Ta2MoWSe8 (Imm2, No. 44), antimony at the selenium position (site 2 of 4), 12.5% Sb by r2SCAN+rVV10 → density of states within about 0.4 eV of the Fermi level 0.318 states/eV per atom